Simulation summary

We ran SOGGA on a neutral vacancy on the titanium sublattice in intermetallic TiTaRu4Al2 (P4/mmm, tetragonal) (vs. pure elements, 32 atoms/cell) (remark: doubtful: it includes the strain energy of another functional's geometry) and found that its formation energy is 5.48 eV.
We ran mTASK on a free-standing 2D crystal of Sn2S3Te (C2/m, monoclinic) (2 monolayers) and found that its electron affinity is 4.76 eV.
When In2AlSb3 (indium aluminum antimonide) (P1, triclinic) is calculated with PBEsol, the lattice constant a is 4.312 Å, the lattice constant b is 4.315 Å and the lattice constant c is 8.487 Å.
When a free-standing 2D crystal of palladium selenite (PdSeO3) (C2/m, monoclinic) (1 layer thick) is calculated with rVV10 (remark: doubtful: the gap is so narrow that the bands may be inverted), the hole mass (harmonic mean over directions) is 1.246 m_e.
We ran r²SCAN on a (001) film of CoNi2Al2 (about 7 Å thick (on the ordered crystal's own axes), with Cu for the outermost Ni) and found that its work function is 4.61 eV.
We ran LDA on BaGe2Sb2 (C2/m, monoclinic) and found that its theoretical band gap is 0.00 eV.
We ran HSE06 on neutral arsenic on the indium site (site 3 of 4) in In8P7As (Pmmm, orthorhombic) (vs. pure elements, 32 atoms/cell) (remark: doubtful: it includes the strain energy of another functional's geometry) and found that its formation energy is 0.54 eV.
When MgAu8Al2 (C2/m) is calculated with HSE06 (remark: doubtful: it includes the strain energy of another functional's geometry), the formation energy is -0.33 eV/atom.
When a (0 1 0) slab of La2AgSi (lanthanum silver silicide) (P21/m, monoclinic) (slab thickness = 4.4 Å) is calculated with PBEsol, the density of states within about 0.2 eV of the Fermi level is 0.818 states/eV per atom.
We ran r²SCAN on manganese substituting for copper (site 4 of 5) in intermetallic Pt6Cu5 (P1, triclinic) (1-in-15 replacement) and found that its substitution energy is -1.10 eV.
We ran HSE06 on a neutral vacancy on the tantalum sublattice (next to 4 Mo, 4 Ta and 6 W) in intermetallic Ta3W2Mo (Pm, monoclinic) (vs. pure elements, 36 atoms/cell) (remark: doubtful: it includes the strain energy of another functional's geometry) and found that its formation energy is 4.15 eV.
We ran HSE06 on As substituting for Te (site 3 of 6) in Cd4Hg3SeTe6 (P1) (1 in 12) and found that its theoretical widest gap near the Fermi level is 0.603 eV and its theoretical gap between filled and empty levels is 0.000 eV.